Computed values

[r2SCAN meta-GGA] hexagonal InTi4N3 [P63/mmc, No. 194]: d_NN(Ti–N) = 2.07 Å, d_NN(In–Ti) = 2.97 Å
[r2SCAN+rVV10] cubic Tl2TeCl6 [Fm-3m, No. 225]: d_NN(Te–Cl) = 2.54 Å, d_NN(Tl–Cl) = 3.54 Å